| Crystal | Symmetry | System | Theory | Result |
|---|---|---|---|---|
| YCr5Fe7 | Imm2 | -1% biaxial strain in the (001) plane | PBEsol | density of states within about 0.4 eV of the Fermi energy 1.196 states/eV per atom; spin polarization near EF -5.03 %; maximum atom-resolved spin moment 1.556 Bohr magnetons; strain-induced change in total energy 3.050 meV/atom; average in-plane stress (σxx + σyy)/2 (tensile > 0) -4.073 GPa |
| Nb2Ti3W3N8 | P3m1 | +2% biaxial strain in the (0001) plane | PET-OMAD-S (machine-learned potential) | strain-induced change in total energy 14.18 meV/atom; average in-plane stress (σxx + σyy)/2 (tensile > 0) 11.03 GPa |
| Mo3NbS7Se | Pm | (001)-plane biaxial strain: +1.5% | rev-vdW-DF2 | mean atomic volume 18.9 Å^3/atom |
| Co7Pd6Pt | P4/mmm | - | EAM (force field) | C44 96.07 GPa; VRH Poisson's ratio 0.352; longitudinal sound velocity vl (polycrystalline) 4.997 km/s; transverse wave speed cT in a polycrystalline solid 2.389 km/s; Debye temperature derived from elastic moduli 339.1 K |
| gallium mononitride | - | ε = +2% along [1-100], all other strain components zero | PET-MAD-S 1.6 (machine-learned potential) | strain-induced change in total energy 4.806 meV/atom; applied uniaxial stress (σ > 0 for tension) 6.701 GPa |
| CeGd3O4 | Amm2 | - | PBE | mean atomic volume 19.9 Å^3/atom |
| BGaK2O4 | F-43m | under an applied pressure of 7.5 GPa | GW (G0W0 from PBE) | computed band gap 6.10 eV |
| GeMoSi | I4mm | - | PET-OMat-S (machine-learned potential) | formation energy per atom -0.27 eV/atom |